Computed values

Compound, System, Theory, Remark, Work function shift relative to the uncoated surface [eV]
bare Rh(111) substrate, "ordered monolayer of the thiol C10H5F17S (R-SH → RS* + ½ H2, R = 1H,1H,2H,2H-perfluorodecyl), molecular coverage 2.68 nm⁻², 1 per periodic cell", rev-vdW-DF2, this kind of calculation missed its lab check; such changes were mostly too negative, -0.23